With r2SCAN, we obtain for SrSi2-type barium silicide (ε = +1.5% along [001], all other strain components zero) a lowest optical-branch frequency at the BZ center (negative for an imaginary mode) of 56.46 cm-1.

With r2SCAN, we obtain for Cd3Hg2Se5 (space group I-4m2, No. 119) a lowest optical-branch frequency at the BZ center (negative for an imaginary mode) of 17.16 cm-1.

With MACE-MPA-0 (machine-learned potential), we obtain for Cu3Ir4Ge2 (space group P-3m1, No. 164) a lowest optical-branch frequency at the BZ center (negative for an imaginary mode) of 68.74 cm-1.

With PBEsol, we obtain for BiNbO4 (space group Cm) a lowest optical-branch frequency at the BZ center (negative for an imaginary mode) of 95.34 cm-1, an average electronic part of the relative permittivity of 5.474 and an orientationally averaged refractive index in the long-wavelength limit of 2.340.

Calculations on Mg2BN2Br (space group C2/c) (at 4 GPa) with r2SCAN yield a lowest optical-branch frequency at the BZ center (negative for an imaginary mode) of 69.75 cm-1, an average electronic part of the relative permittivity of 3.566 and an orientationally averaged refractive index in the long-wavelength limit of 1.888.

With MACE-MPA-0 (machine-learned potential), we obtain for iron thiogallate (space group P-42m, No. 111) (remark: not the ground state) a lowest optical-branch frequency at the BZ center (negative for an imaginary mode) of 99.24 cm-1.

With r2SCAN, we obtain for CuAl2Se3I (space group Cm, No. 8) a lowest optical-branch frequency at the BZ center (negative for an imaginary mode) of 41.03 cm-1, an average electronic part of the relative permittivity of 5.791 and an orientationally averaged refractive index in the long-wavelength limit of 2.406.

With PET-OMat-S+D3(BJ) (machine-learned potential), we obtain for niobium diarsenide (space group C2/m, No. 12) a lowest optical-branch frequency at the BZ center (negative for an imaginary mode) of 127.2 cm-1.